## Cu segregated at the Σ9 (114)[1-10] symmetric tilt grain boundary in fcc Ir, substituting on the most open Ir site, one solute atom per 1.25 nm²
r2SCAN results
remark: this method missed its lab check
impurity segregation energy with respect to the substitutional position in bulk Ir (negative = attractive): -0.25 eV

## amorphous gallium-zinc oxide (1:5 Ga:Zn), O atom (bonded to 4 Zn at 1.96 to 2.03 Å) (the lower in coupling of 2 such), defect-free, quenched sample 3
HSE06 on r²SCAN geometries results
remark: such values missed their lab check; a learned potential made the glass
¹⁷O quadrupolar coupling constant C_Q: -1.23 MHz

## scission of surface-bound Al(CH3)3F into surface-bound Al(CH3)2F and CH3 on Mo(321)
rev-vdW-DF2 results
Al-C bond length in the transition state (breaking bond): 2.80 Å
ν‡ (magnitude of the imaginary frequency, fixed slab): 127 cm⁻¹
change in forward activation energy on including zero-point energy: -0.02 eV

## amorphous gallium-zinc oxide (5:1 Ga:Zn), O atom (bonded to 3 Ga; 3.71 Å from the defect) at interstitial H (charge -1; as H on metal; nearest metals Ga at 1.6 Å, Ga at 2.3 Å, Ga at 2.8 Å, Ga at 2.9 Å and Zn at 3.0 Å)
LAK on r²SCAN geometries results
remark: such values missed their lab check; a learned potential made the glass; usually not the lowest form at this charge
¹⁷O quadrupolar coupling constant C_Q: 5.82 MHz

## gaseous IrCp(C2Me2)(CO), name: (2-butyne)(carbonyl)(cyclopentadienyl)iridium
G0W0@ωB97X-D3(BJ)//ωB97X-D3(BJ) results
remark: not checked against measurements
ionisation energy of occupied level 13, counted from the highest, degenerate levels grouped: 14.6 eV
ionisation energy of occupied level 14, counted from the highest, degenerate levels grouped: 14.8 eV
ionisation energy of occupied level 15, counted from the highest, degenerate levels grouped: 14.9 eV
ionisation energy of occupied level 16, counted from the highest, degenerate levels grouped: 15.6 eV
ionisation energy of occupied level 17, counted from the highest, degenerate levels grouped: 16.0 eV
ionisation energy of occupied level 18, counted from the highest, degenerate levels grouped: 17.8 eV

## surface-hydroxylated (0001) α-Al2O3 (areal density of bridging OH = 15.3 nm⁻²), Cl atom (bonded to Al; accepting an H bond from O; Cl-Al 2.19 Å; one of 3 alike) of intact adsorbed Al2Cl6, coverage 0.73 per nm²
HSE06 ΔSCF on r²SCAN+rVV10 geometries results
remark: not checked against measurements; partly dissociated, with a bond stretched by over 18%
chemical shift ΔEb of the chlorine 2p3/2 binding energy relative to chlorine bonded to aluminum in Al2Cl6 vapour: -4.05 eV

## bare Ge(100), with buckled dimers (p(2×2)), reacted W(CO)6 (split into C5O5W (on Ge) and CO (on Ge)), coverage 0.78 per nm²
r²SCAN on r²SCAN+rVV10 geometries results
remark: other products may be lower
E_vac(with adsorbate) − E_vac(without adsorbate): 0.49 eV

## aqueous-phase scission of the Si-C linkage by HF in the Si(OH)3-CH3 cluster representing a low-κ SiCOH dielectric, 2 further explicit waters, etchant at 1 mol/L, associative path
DLPNO-CCSD(T)/CBS//B3LYP-D4 plus ωB97M-V/SMD solvation results
remark: this method missed its lab check; the change with temperature is unreliable
log10 of the pseudo-first-order Eyring rate constant per bond in s⁻¹ at 80 °C and 1 mol/L etchant: -15.2

## B4 ZnO, P_O defect, net spin 0 μB at charge +7 and 1 μB at charge +6
DD-r²SCAN results
remark: it has rearranged away from the named sites; the same atoms are lower as another defect; an unsure charge correction; one vibration describes it poorly; from an extrapolated curve; such barriers missed their lab check, and real ones can be far lower
non-radiative electron-capture barrier by Marcus theory, starting from charge state +7: 0.29 eV
Marcus hole-capture barrier, q = +6: 0.03 eV

## HfO2 (space group Pca21), Zr on Hf's site next to Zr on Hf's site, charge -1, spin 1/2, about C1 symmetry, nucleus: Zr with 7 O at 2.08 to 2.27 Å, part of the defect and with the most spin
PBEsol on HSE06 geometries results
remark: the electron may be partly the host's own
net unpaired spin inside the atomic Voronoi polyhedron: 0.272 electrons

## NiAl (space group Pm-3m), H-O pair, with H interstitial and O substituting off-center for Ni,, CsCl type structure, 108-site supercell, 2.09 Å apart, sharing no host neighbours, H beside 1 Ni, O beside 4 Al and 1 Ni
r2SCAN results
remark: not checked against measurements; the lone H has another site of nearly the same energy; may include binding to the vacancy beside O
Eb (positive if bound): 0.256 eV

## shorted metal-ferroelectric-metal structure of Pca2_1 Hf0.5Zr0.5O2(001) with O-terminated RuO2(100) as top and bottom electrodes, 8 cation planes thick, ordered alloy, rutile RuO2 strained to fit the film, abrupt single-domain model, polarization counted from cubic fluorite, with 1 O removed for each outermost cation at its top interface, polarized away from the top interface, at the interface that the polarization points toward
r²SCAN+rVV10 results
remark: not checked against measurements; an electrode reconstructed; the film reconstructed here
areal density of O(film)–Ru(electrode) contacts: 7.6 per nm²
shortest contact distance between film O and electrode Ru atoms: 1.87 Å
average length of interfacial contacts between O atoms of the film and Ru atoms of the electrode: 2.03 Å
areal density of Zr(film)–O(electrode) contacts: 6.3 per nm²
shortest contact distance between film Zr and electrode O atoms: 2.01 Å
average length of interfacial contacts between Zr atoms of the film and O atoms of the electrode: 2.13 Å